Calculations on Sr-Si co-doped wurtzite GaN with 25% Sr and 25% Si on the cation sites (zero stress, single Ga24Sr12Si12N48 SQS, monodomain state) with r2SCAN+rVV10 yield a clamped-ion elastic constant C33 of 372 GPa.
Calculations on an O atom (neighbours In at 2.11 Å (which has 6 O), In at 2.20 Å (5 O), In at 2.24 Å (5 O), In at 2.29 Å (6 O)) in indium gallium oxide (amorphous, 1 In per 2 Ga) (defect-free quenched configuration #2, spectral broadening 1 eV, measured ZnO peak used as the energy calibration standard) with LAK with a full core hole on r2SCAN geometries (remark: such values missed their lab check; a learned potential made the glass) yield an onset of the O K-edge absorption (where the cross-section reaches 0.25 Mb) of 531.38 eV, a centroid of the O K-edge absorption (over 528 to 548 eV) of 538.32 eV, a peak energy of the O K-edge absorption (1st of 4 peaks) of 532.9 eV, a peak energy of the O K-edge absorption (2nd of 4 peaks) of 535.8 eV, a peak energy of the O K-edge absorption (3rd of 4 peaks) of 539.5 eV and a peak energy of the O K-edge absorption (4th of 4 peaks) of 544.7 eV.
With RPBE on rescaled r2SCAN geometries, we obtain for the bound O–vacancy pair, with the vacancy on the Si site, in Ti3SiC2 in #194 (remark: not checked against measurements; the lowest interstitial has a host atom off its site, which may take a high barrier to reach) a log10 of the vacancies per host atom needed to trap half of the O (100 °C) of -16.8, a log10 of the vacancies per host atom needed to trap half of the O (400 °C) of -9.4 and a log10 of the vacancies per host atom needed to trap half of the O (800 °C) of -6.0.
With DD-r2SCAN, we obtain for the Li_Ga–Va_O complex in β-Ga2O3 (with the Ga site 4-coordinated by O (⟨d⟩ = 1.84 Å) and the O site 3-coordinated by Ga (⟨d⟩ = 1.91 Å), net spin moment 1 μ_B at q = +1, 0 μ_B at q = 0) (remark: such barriers missed their lab check, and real ones can be far lower) a classical capture barrier from the configuration-coordinate curves (electron capture at charge +1) of 0.87 eV and a Marcus capture barrier (electron capture at charge +1) of 1.03 eV.
With harmonic transition-state theory on RPBE//rev-vdW-DF2, we obtain for the reaction CN* → C* + N* on Sc/Si-terminated ScSi(010) (axes c < a < b) a log10 of the forward rate constant in s⁻¹ (200 °C) of -11.3, a log10 of the forward rate constant in s⁻¹ (300 °C) of -7.2 and a log10 of the forward rate constant in s⁻¹ (400 °C) of -4.3.
With RPBE on rescaled r2SCAN geometries, we obtain for a freestanding 0.79 nm (10-10) film of NbSi2 in #180 (11-layer slab, Si-terminated on both sides, outermost Si–Si interlayer spacing 0.66 Å before relaxation) (remark: this method missed its lab check on elements' work functions) a work function of 4.32 eV.
With PBE0-D3(BJ) on r2SCAN+rVV10 geometries, we obtain for the reaction Zn-O + H2 → Zn-H + H-O of one molecule with one Zn-O bond in Zn2SiO4 with an amorphous structure (bond length 2.01 Å, site chosen for a low product, attacked atom Zn (5 O), leaving atom O (1 Si, 2 Zn, at 95° and 140° to the bond)) (remark: a learned potential made the glass) a theoretical gap of the cell at Γ (before the molecule comes) of 4.85 eV and a theoretical gap of the cell at Γ (with the molecule beside it, before it reacts) of 4.91 eV.
With r2SCAN+rVV10, we obtain for the antipolar Pbca phase of ZrO2 with Er substituted on 6.25% of the cation sites and 1.56% of the O sites vacant for charge compensation (polar-phase (111) in-plane lattice, ε∥ = 0%, this phase in its lowest-energy epitaxial orientation, single quasirandom Zr30Er2O63 supercell) (remark: not checked against measurements) a shortest edge of the pseudocubic cell of 5.053 Å, a middle edge of the pseudocubic cell of 5.114 Å and a longest edge of the pseudocubic cell of 5.270 Å.